Simulation summary

amorphous AlOF, reaction Al* + F* + SiH4(g) → AlH* + SiH3F(g) at a top Al atom (originally bonded to 4 F and 2 O), in a rebuilt form of the surface, 1.39 nm² cell by r2SCAN+rVV10 (remark: not checked against measurements; one site of one small amorphous model) -> reaction energy of the ligand's uptake 0.85 eV
initially bare Si0.5Ge0.5(100), with buckled dimers (p(2×2)), after adsorbing 8.2 F per nm², 1.23 nm² supercell by HSE06//r2SCAN+rVV10 (remark: a rebuilt layer, which a real surface needn't reach; one random arrangement of the alloy; r2SCAN+rVV10 missed its lab check on level shifts) -> highest occupied level of the slab's upper half (relative to vacuum) -6.36 eV, lowest unoccupied level of the slab's upper half (relative to vacuum) -5.40 eV